{"compound": "InAlP2", "space_group": "P3m1", "method": "MACE-MPA-0 (machine-learned potential)", "volume per atom [Å³/atom]": 24}